Simulation summary

[HSE12s+SOC] NbCo in Pmma: computed electronic band gap = 0.00 eV
[PBEsol] TaCo2 in Cmcm: computed electronic band gap = 0.00 eV